Calculated properties

With DFT-PBEsol, we obtain for CaMgCuO3 (Imm2) a length of lattice vector a of 3.072 Å, a b-axis lattice constant of 3.748 Å, a c-axis lattice parameter of 11.58 Å, a density ρ of 4.384 g cm⁻³, an average nearest-neighbor distance of 1.972 Å and a minimum first-shell distance around Cu of 1.869 Å.

With DFT-PBEsol, we obtain for NaCoF4 (Cmmm) a length of lattice vector a of 6.891 Å, a b-axis lattice constant of 7.127 Å, a c-axis lattice parameter of 3.127 Å, a density ρ of 3.415 g cm⁻³, an average nearest-neighbor distance of 1.958 Å and a minimum first-shell distance around F of 1.827 Å.

Calculations on NbPBr (P-6m2) with PBE+D3(BJ) yield a length of lattice vector a of 3.360 Å, a c-axis lattice parameter of 24.16 Å, a density ρ of 5.729 g cm⁻³, an average nearest-neighbor distance of 2.552 Å, a minimum first-shell distance around Nb of 2.442 Å and a d_max from Nb to its first coordination shell of 2.688 Å.

Calculations on HfNbCN (R3m) (-3% uniaxial strain along [1-100]) with DFT-r2SCAN yield a length of lattice vector a of 3.116 Å, a c-axis lattice parameter of 15.84 Å, a density ρ of 10.92 g cm⁻³, an average nearest-neighbor distance of 2.212 Å, a minimum first-shell distance around N of 2.238 Å and a d_max from N to its first coordination shell of 2.292 Å.

Calculations on PrMn5Sn (Pnma) with DFT-PBE yield a length of lattice vector a of 8.411 Å, a b-axis lattice constant of 5.087 Å and a c-axis lattice parameter of 10.77 Å.

Calculations on Ta3Nb4N7 (I4/mmm) (-1% biaxial strain in the (001) plane) with DFT-PBE yield a length of lattice vector a of 3.078 Å, a c-axis lattice parameter of 31.58 Å, a density ρ of 11.24 g cm⁻³, an average nearest-neighbor distance of 2.184 Å, a minimum first-shell distance around Nb of 2.193 Å and a d_max from Nb to its first coordination shell of 2.374 Å.

Calculations on CdZn3Te4 (Amm2) (+1.6% uniaxial strain along [001]) with DFT-PBE yield a length of lattice vector a of 4.407 Å, a b-axis lattice constant of 8.828 Å, a c-axis lattice parameter of 12.77 Å, a density ρ of 5.475 g cm⁻³, an average nearest-neighbor distance of 2.697 Å and a minimum first-shell distance around Zn of 2.661 Å.

With DFT-PBE, we obtain for FeCoB2 (Pmc21) (+0.8% uniaxial strain along [001]) a length of lattice vector a of 2.997 Å, a b-axis lattice constant of 3.941 Å, a c-axis lattice parameter of 5.333 Å, a density ρ of 7.192 g cm⁻³, an average nearest-neighbor distance of 1.957 Å and a minimum first-shell distance around Co of 2.093 Å.

With rev-vdW-DF2, we obtain for PbGe2SnTe5 (P3m1) (+3% biaxial strain in the (0001) plane) a length of lattice vector a of 4.402 Å, a c-axis lattice parameter of 16.52 Å, a density ρ of 6.642 g cm⁻³, an average nearest-neighbor distance of 2.997 Å, a minimum first-shell distance around Pb of 3.067 Å and a d_max from Pb to its first coordination shell of 3.067 Å.

Calculations on TiPtSe4 (C2/m) with PBE+D3(BJ) yield a length of lattice vector a of 12.73 Å, a b-axis lattice constant of 3.617 Å, a c-axis lattice parameter of 6.075 Å, a density ρ of 7.439 g cm⁻³, an average nearest-neighbor distance of 2.543 Å and an angle β between the conventional lattice vectors a and c of 116.9 °.

With DFT-PBE, we obtain for ZrSiC2 (R3m) (+3% biaxial strain in the (0001) plane) a length of lattice vector a of 3.414 Å, a c-axis lattice parameter of 16.71 Å, a density ρ of 4.233 g cm⁻³, an average nearest-neighbor distance of 1.999 Å, a minimum first-shell distance around C of 1.897 Å and a d_max from C to its first coordination shell of 2.240 Å.

Calculations on K2PbSnO3 (C2) (+2% biaxial strain in the (001) plane) with DFT-PBEsol yield a length of lattice vector a of 11.98 Å, a b-axis lattice constant of 8.521 Å, a c-axis lattice parameter of 8.387 Å, a density ρ of 4.989 g cm⁻³, an average nearest-neighbor distance of 2.303 Å and a minimum first-shell distance around K of 2.805 Å.